First-principles data

tetragonal niobium nitride (Nb4N3) (space group I4/mmm, tetragonal), neutral point defect v_{N}, the lowest of the inequivalent N sites, removed N referred to the pure element by PBEsol on rescaled r2SCAN geometries (remark: not checked against measurements) → formation energy 2.58 eV
hexagonal niobium boride (NbB2) (space group P6/mmm, hexagonal), neutral point defect v_{Nb}, removed Nb referred to the pure element by PBEsol on rescaled r2SCAN geometries (remark: not checked against measurements; the real crystal is probably full of vacancies, unlike this ideal one) → formation energy 1.86 eV
Ta5N6 (space group P63/mcm), neutral Ta vacancy, the lowest of the inequivalent Ta sites, removed Ta referred to the pure element by r2SCAN+rVV10 on rescaled r2SCAN geometries (remark: not checked against measurements; the real crystal is probably full of vacancies, unlike this ideal one) → formation energy 0.01 eV